CdSe (cadmium selenide) (Pmmn, no. 59)
functional: DFT (LDA)
remark: doubtful: it includes the strain energy of another functional's geometry
formation energy: -0.43 eV per atom
experiment: CdSe (hexagonal, P63mc): formation enthalpy = -136 kJ/mol

Ag1 Au3 In5(100) slab (I-4m2, no. 119), film thickness 6.9 Å
functional: DFT-HSE06
remark: doubtful
DOS within ~0.2 eV of E$_{F}$: 0.307 states/eV per atom

Ga1 Ru1 Sr1(101) slab (P4/nmm, no. 129), film thickness 15.1 Å
functional: DFT (LDA)
workfunction: 3.95 eV

Gd2Co2Pb5Si (Amm2)
functional: DFT-PBEsol
remark: doubtful: the cell and its end members may not have kept one structure
mixing energy relative to GdCoSi$_{3}$ and GdCoPb$_{3}$ in the I4mm structure: 83.28 meV per atom

Cs3 O4 Pt1 (I4/mmm, no. 139), O-site Se ($\mathrm{Se_{O}}$), 1 out of 16
functional: BEEF-vdW
DOS within ~0.4 eV of E$_{F}$: 0.983 states/eV per atom

WMo2S3Se3 (P3m1), Te substituting for Se (site 2 of 3), 1 in 12
functional: r2SCAN+D3(BJ)
lattice parameter a: 3.241 angstrom
unit-cell parameter c: 19.16 angstrom
average bond length at the dopant site (3 nearest neighbors): 2.686 angstrom
change in average atomic volume: 1.132 %

RbCaBrI2 (P21/m), Te substituting for Br, 1 in 6
functional: DFT-HSE06
remark: doubtful: the result may have an error that comes from the set-up or the analysis
maximum atom-resolved spin moment: 0.620 μB

Al2 Ga1 La1 Pd1, (100) film, approximately 9 Å in thickness, {100}-oriented with respect to the parent tetragonal axes
functional: DFT-PBEsol
lattice parameter a: 4.373 angstrom
b lattice parameter: 10.55 angstrom
average nearest-neighbor distance: 2.628 angstrom
distance between the outermost atomic planes: 6.695 angstrom

SrAl2As2 (P63/mmc), (11-20) surface, 6.0 Å film
functional: DFT (LDA)
workfunction: 4.15 eV

Zr3N2 (R-3c), neutral N interstitial, 30-atom cell
functional: DFT-r2SCAN
largest atomic shift in the host crystal: 0.115 angstrom

hexagonal Laves phase ZrV$_{2}$(10-10) slab, film thickness 8.9 Å
functional: SevenNet-l3i5 (machine-learned potential)
γ$_{surf}$: 1.80 J/m^2

Co1 Ni4 Pt4 (I4/mmm, no. 139), Ni-site Ag ($\mathrm{Ag_{Ni}}$), 1 out of 12
functional: rev-vdW-DF2
remark: doubtful: it includes the strain energy of another functional's geometry
substitution energy E$_{sub}$: 0.72 eV